Calculated properties

At the rev-vdW-DF2 level, the reaction Co(tmeda)(CH3)Cl* → Co(tmeda)Cl* + CH3* on Al/Co-terminated CoAl(110) (tmeda: tetramethylethylenediamine) shows a Co-C separation at the saddle point for the dissociating bond of 2.05 angstrom, an imaginary frequency of the transition state (magnitude, rigid slab) of 243 1/cm, a Q_ads^TS (Bader, net) of -1.04 e and an E_ZPE(TS) − E_ZPE(IS) of -0.02 eV.
At the rev-vdW-DF2 level, the reaction Co(CH2CHCH2)* → Co* + CH2CHCH2* on Co/Si-terminated CoSi(100) (remark: DFT didn't follow the whole path) shows a Co-C separation at the saddle point for the dissociating bond of 3.56 angstrom, an imaginary frequency of the transition state (magnitude, rigid slab) of 63 1/cm, a Q_ads^TS (Bader, net) of -0.61 e and an E_ZPE(TS) − E_ZPE(IS) of 0.01 eV.
According to rev-vdW-DF2, decomposition of adsorbed Co(CH2CCH2)(CO)3 to adsorbed Co(CO)3 and adsorbed CH2CCH2 on the Co(0001) surface has a Co-C separation at the saddle point for the dissociating bond of 2.52 angstrom, an imaginary frequency of the transition state (magnitude, rigid slab) of 92 1/cm, a Q_ads^TS (Bader, net) of -1.86 e and an E_ZPE(TS) − E_ZPE(IS) of -0.05 eV.